| Compound | Symmetry | System | Theory | Remark | Result |
|---|---|---|---|---|---|
| Hg2Zn5S6Te | R3m | -1% biaxial strain in the (0001) plane | SevenNet-l3i5 (machine-learned potential) | - | energy relative to the unstrained cell 1.433 meV/atom; mean in-plane stress, positive in tension -0.993 GPa |
| trigonal PbSiGe2 | P3m1, #156 | +3.6% shear, axes [11-20] and [1-100] | GGA-PBEsol | - | energy relative to the unstrained cell 3.050 meV/atom; shear stress 1.069 GPa; mean Fermi velocity 3.786 10⁵ m/s |
| tetragonal PbSnSeTe | P4/mmm, #123 | +3% (001) biaxial strain | SCAN | - | energy relative to the unstrained cell 19.78 meV/atom; mean in-plane stress, positive in tension 3.189 GPa |
| KAsO2 | Pbcm | +2% biaxial strain in the (100) plane, other dimensions held | MACE-MPA-0 (machine-learned potential) | - | energy relative to the unstrained cell 4.018 meV/atom; mean in-plane stress, positive in tension 1.571 GPa |
| monoclinic Mo4S5Se3 | Pm, #6 | -2.4% (001) biaxial strain | PBE+D3(BJ) | - | energy relative to the unstrained cell 18.16 meV/atom; mean in-plane stress, positive in tension -6.706 GPa |
| Cs3Rb3O2Br2 | Fmmm | +1.5% biaxial strain in the (001) plane | GGA-PBE | - | energy relative to the unstrained cell 1.710 meV/atom; mean in-plane stress, positive in tension 0.507 GPa |
| orthorhombic CoPdSbAs | Pmm2, #25 | +1.2% (001) biaxial strain | GGA-PBEsol | - | energy relative to the unstrained cell 2.615 meV/atom; mean in-plane stress, positive in tension 1.956 GPa |
| orthorhombic lead zirconate titanate 50/50 (Pb2ZrTiO6) | Amm2, #38 | -2% [100] uniaxial strain | SevenNet-l3i5 (machine-learned potential) | doubtful: it relaxed to a cell whose proportions differ from the given one's by over 8% | energy relative to the unstrained cell 1.550 meV/atom; uniaxial stress, positive in tension -1.476 GPa |
| monoclinic C2S (Ca2SiO4) | P2_1/c, #14 | -1.5% [100] uniaxial strain | rigid-ion Morse (force field) | - | energy relative to the unstrained cell 1.153 meV/atom; uniaxial stress, positive in tension -1.756 GPa |
| tetragonal HfSn3Se8 | I-42m, #121 | +1.5% (001) biaxial strain | PET-OMAD-S (machine-learned potential) | - | energy relative to the unstrained cell 3.630 meV/atom; mean in-plane stress, positive in tension 1.538 GPa |
| trigonal Mg4GeSiO8 | P3m1, #156 | biaxially strained by +3% in the (0001) plane, cell otherwise fixed | MACE-MPA-0 (machine-learned potential) | - | energy relative to the unstrained cell 13.02 meV/atom; mean in-plane stress, positive in tension 5.861 GPa |
| SnGe13 | Cm | -3% biaxial strain in the (010) plane | GFN1-xTB (tight binding) | - | energy relative to the unstrained cell 14.72 meV/atom; mean in-plane stress, positive in tension -2.980 GPa |